First-principles data

We ran a collision-limit estimate on ωB97M-V//PBE0-D3(BJ) on the gas-phase reaction AsH2(NEtMe) → AsH2 + NEtMe (remark: not checked against measurements) and found that its log10 of an upper bound on the high-pressure rate constant in s⁻¹ at 200 °C is -5.0, its log10 of an upper bound on the high-pressure rate constant in s⁻¹ at 300 °C is -0.8 and its log10 of an upper bound on the high-pressure rate constant in s⁻¹ at 400 °C is 2.1.
When the gas-phase reaction TaCl4(OSiH3) → TaCl3(OSiH3) + Cl is calculated with a collision-limit estimate on CCSD(T)//PBE0-D3(BJ) (remark: not checked against measurements), the log10 of an upper bound on the high-pressure rate constant in s⁻¹ at 200 °C is -23.5, the log10 of an upper bound on the high-pressure rate constant in s⁻¹ at 300 °C is -16.4 and the log10 of an upper bound on the high-pressure rate constant in s⁻¹ at 400 °C is -11.4.